Simulation summary

With DFT (r2SCAN), we obtain for Sr6Ag2S (P21/c, monoclinic) a main component V_zz of the EFG tensor at Ag of 3.63 ×10²¹ V/m², an asymmetry parameter of the electric field gradient at Ag of 0.84, a main component V_zz of the EFG tensor at S of -0.77 ×10²¹ V/m², an asymmetry parameter of the electric field gradient at S of 0.75, a S quadrupolar coupling magnitude of 1.29 MHz and a highest ν_NQR(S) of 0.700 MHz.
Calculations on CuScS2 (C2/m, monoclinic) with DFT (r2SCAN) yield a main component V_zz of the EFG tensor at Cu of 3.48 ×10²¹ V/m², an asymmetry parameter of the electric field gradient at Cu of 0.06, a Cu quadrupolar coupling magnitude of 18.5 MHz, a highest ν_NQR(Cu) of 9.27 MHz, a main component V_zz of the EFG tensor at Sc of -0.43 ×10²¹ V/m² and an asymmetry parameter of the electric field gradient at Sc of 0.67.
Calculations on TaRu2 (Pnma, orthorhombic) with DFT (r2SCAN) yield a main component V_zz of the EFG tensor at Ta of -6.12 ×10²¹ V/m², an asymmetry parameter of the electric field gradient at Ta of 0.92, a Ta quadrupolar coupling magnitude of 469 MHz and a highest ν_NQR(Ta) of 91.3 MHz.
Calculations on BaOsO4Br (C2/m, monoclinic) with r2SCAN+rVV10 yield a main component V_zz of the EFG tensor at Ba of 4.52 ×10²¹ V/m², an asymmetry parameter of the electric field gradient at Ba of 0.81, a Ba quadrupolar coupling magnitude of 25.8 MHz, a highest ν_NQR(Ba) of 14.3 MHz, a main component V_zz of the EFG tensor at Br of 13.9 ×10²¹ V/m² and an asymmetry parameter of the electric field gradient at Br of 0.01.
With r2SCAN+rVV10, we obtain for C8H22MnSi2 (P-1, triclinic) a main component V_zz of the EFG tensor at Mn of -10.6 ×10²¹ V/m², an asymmetry parameter of the electric field gradient at Mn of 0.29, a Mn quadrupolar coupling magnitude of 84.8 MHz and a highest ν_NQR(Mn) of 25.0 MHz.
With DFT (r2SCAN), we obtain for LaRh3BP (Cmcm, orthorhombic) a main component V_zz of the EFG tensor at La of -6.12 ×10²¹ V/m², an asymmetry parameter of the electric field gradient at La of 0.79, a La quadrupolar coupling magnitude of 30.5 MHz, a highest ν_NQR(La) of 6.10 MHz, a main component V_zz of the EFG tensor at B of 0.45 ×10²¹ V/m² and an asymmetry parameter of the electric field gradient at B of 0.42.
Calculations on NaCuTiS3 (Pnma) with DFT (r2SCAN) yield a main component V_zz of the EFG tensor at Na of 0.40 ×10²¹ V/m², an asymmetry parameter of the electric field gradient at Na of 0.43, a Na quadrupolar coupling magnitude of 0.993 MHz, a highest ν_NQR(Na) of 0.512 MHz, a main component V_zz of the EFG tensor at Cu of 1.62 ×10²¹ V/m² and an asymmetry parameter of the electric field gradient at Cu of 0.43.
Calculations on Sc2Au2Zn15 (R-3m, rhombohedral) with DFT (r2SCAN) yield a main component V_zz of the EFG tensor at Sc of -0.63 ×10²¹ V/m², an asymmetry parameter of the electric field gradient at Sc of 0.00, a Sc quadrupolar coupling magnitude of 3.35 MHz and a highest ν_NQR(Sc) of 0.717 MHz.
Calculations on KLiHfCl6 (P-31c, trigonal) with r2SCAN+rVV10 yield a main component V_zz of the EFG tensor at K of -0.72 ×10²¹ V/m², an asymmetry parameter of the electric field gradient at K of 0.00, a K quadrupolar coupling magnitude of 1.05 MHz, a highest ν_NQR(K) of 0.525 MHz, a main component V_zz of the EFG tensor at Li of 0.00 ×10²¹ V/m² and a main component V_zz of the EFG tensor at Hf of -1.04 ×10²¹ V/m².
With r2SCAN+U, we obtain for Na2FeReO6 (R-3) a main component V_zz of the EFG tensor at Na of 0.89 ×10²¹ V/m², an asymmetry parameter of the electric field gradient at Na of 0.00, a Na quadrupolar coupling magnitude of 2.23 MHz, a highest ν_NQR(Na) of 1.12 MHz, a main component V_zz of the EFG tensor at Fe of 0.45 ×10²¹ V/m² and an asymmetry parameter of the electric field gradient at Fe of 0.02.
Calculations on Sr3MnSi2O8 (P-3m1) with r2SCAN+U yield a main component V_zz of the EFG tensor at Mn of -1.87 ×10²¹ V/m², an asymmetry parameter of the electric field gradient at Mn of 0.00, a Mn quadrupolar coupling magnitude of 14.9 MHz, a highest ν_NQR(Mn) of 4.48 MHz, a main component V_zz of the EFG tensor at Si of -2.84 ×10²¹ V/m² and an asymmetry parameter of the electric field gradient at Si of 0.00.
Calculations on AlMo4Se8 (F-43m) with DFT (r2SCAN) yield a main component V_zz of the EFG tensor at Al of 0.17 ×10²¹ V/m², an asymmetry parameter of the electric field gradient at Al of 0.34, an Al quadrupolar coupling magnitude of 0.602 MHz, a highest ν_NQR(Al) of 0.177 MHz, a main component V_zz of the EFG tensor at Mo of -2.42 ×10²¹ V/m² and an asymmetry parameter of the electric field gradient at Mo of 0.67.